formula & space group & system & method & net μ$_{spin}$ per cell [μ_B] & largest local magnetic moment (spin contribution) [μ_B] \\
\hline
TlBr & P6$_{3}$/mmc & Zn-on-Tl substitution, 1 in 18 & r²SCAN & 1 & 0.188 \\